DFT results

DFT-r2SCAN run on MnSr2O3F (space group I4mm, #107) finished: frozen-geometry energy gain of ferromagnetic over antiparallel order = -36.8 meV per magnetic atom, Δ(E_↑↓ − E_↑↑) per 1% increase in cell volume = 5.45 meV per magnetic atom, volume change on going from antiparallel to parallel spin order = 0.76 %, FM/AFM ratio of local magnetic moment magnitudes = 1.04